First-principles data

## β-MnB, ε_biax = -2% in the (100) plane
r²SCAN results
N(E) within ~0.2 eV of EF: 0.224 states/eV per atom
near-EF spin polarization: -15.01 %
maximum local spin moment: 2.211 μ_B
strain energy Es: 12.19 meV per atom
half-trace of the in-plane stress tensor (compression negative): -12.04 GPa

## wurtzite CdO (P63mc), +1.5% biaxial strain in the (10-10) plane
r²SCAN+D4 results
strain energy Es: 1.185 meV per atom
half-trace of the in-plane stress tensor (compression negative): 0.818 GPa